Computed values

A W-for-Mo substitution (WMo) (site 3 of 4) in TaMo3 (P-1) (1 in 24) was studied in r2SCAN, where its a equals 3.186 Å, its unit-cell edge length b equals 4.496 Å, its lattice constant c equals 9.426 Å, its mean dopant–neighbour distance over the 8 closest atoms equals 2.754 Å and its relative change in volume per atom equals 0.058 %.

The (010) surface plane of Ba3TcO6 (C2/m) (12.0 Å film) was studied in PBEsol, where its surface energy γ equals 0.6 J/m².

Within PBEsol, Be substituting for Ga in β-GaSe (P63/mmc) (1 in 16) (remark: doubtful) is found to have a net μ_spin per cell of 0.000 Bohr magnetons and a largest local magnetic moment (spin contribution) of 0.000 Bohr magnetons.

Within LDA, an I-for-Te substitution (I_Te) (next to 3 Mo) in MoVS3Te (P3m1) (25% I) is found to have a density of states within about 0.4 eV of the Fermi energy of 0.563 states/eV per atom, a net μ_spin per cell of 0.000 Bohr magnetons and a largest local magnetic moment (spin contribution) of 0.000 Bohr magnetons.

Within r2SCAN, NbPdGe (Pnma) is found to have an enthalpy of formation of -0.5 eV per atom.

A (10-11) film of FeSn (about 8 Å thick) was studied in PBEsol, where its work function equals 4.5 eV.

Within SOGGA, Pt7Cu (Fm-3m) is found to have a density of states within about 0.4 eV of the Fermi energy of 1.208 states/eV per atom.

Within PET-MAD-S 1.6 (machine-learned potential), Sc10HfZrAg8 (I4/mmm) is found to have a shear modulus (VRH average) of 35.93 GPa, an isotropic Young's modulus in the Voigt–Reuss–Hill (VRH) scheme of 92.85 GPa, a maximum zone-centre vibrational frequency of the computational cell of 229.8 cm⁻¹, a ΔE_mix vs. P4/mmm Sc5HfAg4 and P4/mmm Sc5ZrAg4 of 0.062 meV atom⁻¹, a νH of 0.292 and a polycrystalline longitudinal elastic wave velocity vl of 4.396 km s⁻¹.

A neutral Cs monovacancy (VCs) in CsLaSTe (R3m) (28-atom cell) was studied in PBEsol+D3(BJ) (remark: doubtful), where its net μ_spin per cell equals 0.187 Bohr magnetons and its largest local magnetic moment (spin contribution) equals 0.012 Bohr magnetons.

Within r²SCAN+SOC, a Ni-for-Co substitution (NiCo) in HoCoIn5 (P4/mmm) (1 in 4) (remark: doubtful) is found to have a density of states within about 0.4 eV of the Fermi energy of 0.555 states/eV per atom.

Within HSE06, the (10-10) surface plane of Zn6Se5Te (P31m) (6.0 Å film) is found to have a calculated VBM–CBM gap of 3.2 eV.

A two-dimensional (2D) nanosheet of ordered Hf0.5Zr0.5S0.5Se1.5 was studied in HISS (remark: doubtful), where its conduction band minimum below the vacuum level equals 5.0 eV.

Within HSE06, the (001) surface of Nb6Mo5Cu (Immm) (20.2 Å film) is found to have a density of states within about 0.2 eV of the Fermi energy of 0.663 states/eV per atom.

The (100) surface plane of GeSiCSn (Pmm2) (5.4 Å film) was studied in PET-MAD-S 1.6 (machine-learned potential), where its surface energy γ equals 1.0 J/m².

The (110) surface of NbNiAl2 (P4/mmm) (6.0 Å film) was studied in PBEsol, where its work function equals 4.5 eV.

Zr substituting for Sc (next to 1 C, 1 N and 4 O) in Sc4CNO2 (I4/mmm) (1 in 16) was studied in MS2, where its density of states within about 0.4 eV of the Fermi energy equals 0.202 states/eV per atom.